Calculated properties

r²SCAN+rVV10 predicts that glaserite-type thallium molybdate (P-3m1) has a volumetric mass density of 7.10 g/cc, a decomposition energy (negative if stable) of 12 meV per atom and a cohesive energy Ec of 4.83 eV atom⁻¹.
revTPSS predicts that ScCoRu (Imma) has a volumetric mass density of 7.79 g/cc and a N(EF) of 0.64 per eV per atom.